Computed values

1. cubic In2O3 (Ia-3) doped with 1.9×10²¹ cm⁻³ Nb (6.25% of the In sites), uncharged dopants in a regular array, each next to 6 oxygen atoms, r2SCAN lattice as before doping, point symmetry 2 at the dopant, SOC ignored: HSE06 on r²SCAN geometries (remark: not checked against measurements; another form is close in energy, and other methods may prefer it; one dopant per cell can't show mixed charge states) number of conduction-band electrons per donor 1
2. Hf-substituted ZnO (P63mc, Zn-site dopant fraction 2.78%, dopant concentration 1.2×10²¹ cm⁻³), neutral dopants on a regular lattice, r2SCAN cell of the dopant-free crystal, SOC off: r2SCAN meta-GGA (remark: not checked against measurements) number of conduction-band electrons per donor 2